DFT results

* the reaction Ti(N(CH3)2)4* + H* → Ti(N(CH3)2)3* + HN(CH3)2* on Si-terminated TiSi(210) (axes b < c < a): rev-vdW-DF2 (remark: this method missed its lab check) transition-state energy relative to the separately adsorbed reactants 0.65 eV
* underdense amorphous InGaZnO4 of density 5.24 g/cm³, In atom (bonded to 5 O at 2.05 to 2.20 Å) (the lower in coupling of 2 such), defect-free, quenched sample 1: LAK on r²SCAN geometries (remark: such values missed their lab check, which had only other elements; a learned potential made the glass; the sign means little, as η is near 1) ¹¹⁵In quadrupole coupling C_Q (eQV_zz/h) -236 MHz
* reaction [Ca(H2O)8]²⁺ + H2PO4⁻ ⇌ [Ca(H2PO4)(H2O)7]⁺ + H2O in aqueous solution, ligand, in any protonation state: phosphate: ωB97M-V/SMD//B3LYP-D4 with 12 explicit outer waters (remark: this method missed its lab check; the method's mean absolute error on like measurements is 1.8 log units) log₁₀ K_bind (25 °C) -0.2, ΔG° of reaction at 25 °C 1.2 kJ mol⁻¹
* substitutional Mo impurity at a lattice site 3.7 Å beneath the (100) surface of Rh: r²SCAN+rVV10 on rescaled rev-vdW-DF2 geometries (remark: the same calculation in rev-vdW-DF2 missed its lab check on pure metals) E_f(Mo_Rh) with respect to solid Mo and Rh -0.80 eV
* vapor-phase reaction between Ni(dmap)2 and a free H atom that yields Ni(CH3N(CH3)CHCH(CH3)O)(dmap) and H2, dmap: 1-dimethylamino-2-propoxide: transition-state theory with Eckart tunneling on ωB97M-V//ωB97X-D3(BJ) (remark: not checked against measurements; spin-contaminated) base-10 logarithm of the high-pressure-limit probability of reaction per collision at 100 °C -5.8, base-10 logarithm of the high-pressure-limit probability of reaction per collision at 200 °C -5.0, base-10 logarithm of the high-pressure-limit probability of reaction per collision at 300 °C -4.5, base-10 logarithm of the high-pressure-limit probability of reaction per collision at 400 °C -4.1
* IrSi (Pnma), antisite mixing between the sublattices, long-range order parameter 0.76, where 1 is ordered and 0 random, atoms at rest, averaged over directions: r²SCAN + Kubo-Greenwood on PBEsol geometries (remark: not checked against measurements; the true value may be far higher, owing to localization; part may come from the host's own distortion; the lattice partly rebuilt itself on relaxing; a cell changed shape, which a film might not allow) residual resistivity ρ0 354 μΩ·cm
* OCH3⁺ (rearranged) + O + 2e⁻ channel in the electron ionization of gas-phase CH3OO, parent molecule: methylperoxyl radical: PBE0-D3(BJ)//ωB97X-D3(BJ) (remark: not checked against measurements) thermodynamic threshold energy at 0 K 9.96 eV
* gas-phase reaction SiCl3OC(CH3)(CHC(CH3)(O)) → SiCl3OC(CH3)(CHC(CH2)(O)) + H: RPBE//PBE0-D3(BJ) (remark: not checked against measurements) ΔrH(298 K) 351.7 kJ mol⁻¹